Computed values

1. monoclinic Cu2CoCrO4 (copper cobalt chromium oxide) (space group C2/m), (001) plane strained biaxially by +2.4%, remaining dimensions unchanged: HISS largest atomic spin magnetic moment 2.627 Bohr magnetons, E_strained − E_unstrained 13.85 meV atom⁻¹, average in-plane normal stress (+ tensile, − compressive) 8.615 GPa
2. rhombohedral Mo2TiS3Se3 (space group R3), constrained to the Zr2TiS3Se3 lattice: DFT-HSE06 largest atomic spin magnetic moment 1.743 Bohr magnetons
3. monoclinic Cu2AgNi3O6 (copper silver nickel oxide) (space group C2/m): DFT-HSE06 (remark: doubtful) largest atomic spin magnetic moment 1.649 Bohr magnetons
4. rhombohedral GdScO2 (gadolinium scandium oxide) (space group R-3m), under an applied pressure of 4 GPa: DFT-r2SCAN largest atomic spin magnetic moment 6.918 Bohr magnetons
5. SrInFeF6 (space group P3m1), on the lattice of BaInFeF6: DFT-PBEsol largest atomic spin magnetic moment 3.986 Bohr magnetons
6. cubic Sr2TiRuO6 (strontium titanium ruthenium oxide) (space group Fm-3m): DFT-HSE06 largest atomic spin magnetic moment 1.301 Bohr magnetons
7. monoclinic MgV2F6 (magnesium vanadium fluoride) (space group C2/m): HISS (remark: not the ground state) largest atomic spin magnetic moment 2.455 Bohr magnetons
8. tetragonal Sr2IrNiO6 (strontium iridium nickel oxide) (space group I4/m): DFT-HSE06 largest atomic spin magnetic moment 1.790 Bohr magnetons